Calculated properties

Formula, Case, Method, Remark, Result
OH-terminated α-cristobalite SiO₂(101) with 4.9 OH nm⁻² as single silanols, "reaction O-BCl2* + N2H4 → O-BCl(NHNH2)* + HCl (co-reactant's ligand exchange; following O-H* + BCl3 → O-BCl2* + HCl; the grafted B is bonded to one O of the surface), computational cell spanning 1.63 nm^2", HSE06-D3(BJ)//r²SCAN+rVV10 with a CCSD(T) cluster correction, not checked against measurements, binding energy of the reactant to the surface (negative if bound) -1.74 eV; ΔE from infinitely separated reactants to infinitely separated products -0.40 eV
Si(110) with a single hydrogen atom chemisorbed on each first-layer silicon atom, "etch step (*Si)(*SiH)2SiI + HI(g) → (*Si)(*SiH)SiI2 + *SiH2 (HI breaking the Si-Si chain bond), lateral cell size: 1.25 nm²", RPBE//r²SCAN+rVV10, not checked against measurements, adsorption energy ΔE_ads of the unreacted species (more negative = more strongly bound) 0.03 eV; product energy minus the sum of the isolated reactant energies 2.24 eV; reaction energy from separated reactants to product at the most favorable site found 2.02 eV